First-principles data

BaSrLa2N2Se2 (Pc) was studied in HSE (remark: doubtful: it includes the strain energy of another functional's geometry), where its excess enthalpy over a mechanical mixture of Pca21 BaLaNSe and Pca21 SrLaNSe equals 8.470 meV per atom.
Within GGA-PBEsol, BaSr3La4N4Se4 (P1) is found to have an excess enthalpy over a mechanical mixture of Pca21 BaLaNSe and Pca21 SrLaNSe of 10.87 meV per atom.